DFT results

Crystal, System, Method, Remark, Intrinsic-atomic-orbital (IAO) charge of Zr (ground state) [e]
amorphous ZrO2/amorphous Al2O3 heterostructure, Zr atom (bonded to 7 O at 2.06 to 2.45 Å; 2.1 Å from the defect's centre; 0.5 Å into the amorphous ZrO2 from the interface) at an O vacancy (charge +2; 0.6 Å into the amorphous ZrO2 from the interface) in a stack, HSE06, one small model of the interface; includes a wider rearrangement of the stack, 1.67
orthorhombic Hf0.5Zr0.5O2(100) film on an amorphous SiO2 substrate, Zr atom (bonded to 6 O at 2.03 to 2.23 Å; 2.5 Å from the defect's centre; 1.0 Å into the orthorhombic Hf0.5Zr0.5O2 from the interface) at an O vacancy (charge 0; 0.3 Å into the orthorhombic Hf0.5Zr0.5O2 from the interface) in a stack, HSE06, one small model of the interface; the alloy is an ordered stand-in, 1.61